crystal  case  theory  remark  result
clean Al(111) surface  surface Al atom (bonded to 2 Al, and to 2 F and N of the adsorbate; 1.4 Å above the adsorbate-free surface's top heavy atom) beside reacted NF3 (split into N (on Al) and 3 × F (on Al)), adsorbed at an areal density of 0.91/nm²  r²SCAN on r²SCAN+rVV10 geometries  other products may be lower  Bader charge of Al (ground state) 2.09 e; Bader charge of Al (with the core hole, counting its charge) 1.57 e
interstitially incorporated Al in amorphous GeSe2  q = +3, ensemble mean over amorphous models, lowest-energy site in each  r²SCAN  a learned potential made the glass; the guest binds to a flaw of the glass in some cells  Bader charge of Al 2.23 e; net spin moment 0.0 μB
interstitially incorporated Al in amorphous Ge2As3Se5  q = +1, ensemble mean over amorphous models, lowest-energy site in each  r²SCAN  a learned potential made the glass; the guest binds to a flaw of the glass in some cells  Bader charge of Al 2.16 e; net spin moment 0.0 μB
4H-silicon carbide  Al_Si-Ti_Si associate, 4H polytype, charge -1, on the Si site with 4 C at 1.89 to 1.90 Å and the Si site with 4 C at 1.88 to 1.89 Å, atom: Al with 4 C at 1.97 to 1.98 Å, part of the defect  r²SCAN  -  Bader charge of Al (ground state) 2.29 e